NbMo₂Pt(110) surface (Ama2, No. 40), film thickness 4.1 Å / DFT-HSE06 / calculated band-gap energy: 0.00 eV